First-principles data

Task: estimate the PBEsol on r2SCAN geometries result for vacancy-assisted Re migration in dinickel silicide (Ni2Si) in Pnma (Ni-substitutional, in a pair with V_Ni, axes chosen so that c > a > b) (remark: the same calculation in r2SCAN missed its lab check).
Answer: activation energy of diffusion at a fixed vacancy concentration 1.65 eV

Task: estimate the harmonic transition-state theory on RPBE//rev-vdW-DF2 result for the reaction HfCp(NH)Cl* → HfCpCl* + NH* on Hf/N-terminated HfN(100).
Answer: log10 of the forward rate constant in s⁻¹ (200 °C) -9.5, log10 of the forward rate constant in s⁻¹ (300 °C) -5.5, log10 of the forward rate constant in s⁻¹ (400 °C) -2.7 and log10 of the backward rate constant in s⁻¹ (300 °C, per site at unit coverages) 6.2

Task: estimate the r2SCAN ΔSCF result for B on Al's site next to Be on Al's site in wurtzite AlN in P63mc (charge -1, atom: N with 1 B at 1.62 Å, 2 Al at 1.91 Å and 1 Be at 1.98 Å, 1.6 Å from the defect) (remark: such values missed their lab check).
Answer: core-level N 1s binding-energy shift (relative to the perfect crystal) -0.72 eV, initial-state part of the N 1s shift (relative to the perfect crystal) -0.55 eV and final-state (screening) part of the N 1s shift (relative to the perfect crystal) -0.17 eV

Task: estimate the RPBE on r2SCAN geometries result for Al-site vanadium in ScAl in Pm-3m (remark: not checked against measurements).
Answer: solution energy (against bulk V and bulk Al) 0.59 eV

Q: What does DD-r2SCAN give for Hf-site Sn next to O-site C in monoclinic hafnium oxide in P21/c (3-fold Hf-coordinated O site, mean distance 2.08 Å, total magnetic moment 0 μB for q = +2 and 1 μB for q = +1, metastable configuration for q = +1) (remark: it has rearranged away from the named sites; one charge is never the lowest (negative U))?
A: The mass-weighted displacement ΔQ between the charge states (+2/+1) is 4.25 amu^½ Å and the largest displacement of an atom between the charge states (+2/+1) is 0.40 Å.

Q: What does LAK on r2SCAN geometries give for an In atom (bonded to 6 O at 2.06 to 2.36 Å) in amorphous In-Ga oxide (In:Ga = 3:1) (defect-free, quenched sample 8) (remark: such values missed their lab check, which had only other elements; a learned potential made the glass)?
A: The quadrupole coupling C_Q of ¹¹⁵In is -205 MHz.

Q: What does r2SCAN (VASP) give for the Cu interstitial at a 1SSF(3,1) on (0001) in silicon carbide (SiC) in P63mc (4H stacking, Zhdanov indices ordered towards the Si face, total charge +1 e)?
A: The Bader charge of Cu (on the lowest site near the fault's middle) is 0.3 e and the shortest Cu-C distance (on the lowest site near the fault's middle) is 1.963 Å.

Task: estimate the transition-state theory on r2SCAN+rVV10 result for the reaction O-Si(SiCl3)Cl2* + tBuOH → O-Si(SiCl3)Cl(OtBu)* + HCl (co-reactant's ligand exchange; following O-H* + Si2Cl6 → O-Si(SiCl3)Cl2* + HCl; the grafted Si is bonded to one O of the surface; SiCl3 = trichlorosilyl) on hydroxylated α-cristobalite SiO2(101) (single silanols, 4.9 OH/nm²) (slab area 1.63 nm² per cell) (remark: this method missed its lab check on barriers; a higher saddle may lie on the way).
Answer: log10 of the rate constant of crossing the barrier in s⁻¹ (from the adsorbed state, 100 °C) 3.5, log10 of the rate constant of crossing the barrier in s⁻¹ (from the adsorbed state, 200 °C) 5.4, log10 of the rate constant of crossing the barrier in s⁻¹ (from the adsorbed state, 300 °C) 6.6 and log10 of the rate constant of crossing the barrier in s⁻¹ (from the adsorbed state, 400 °C) 7.5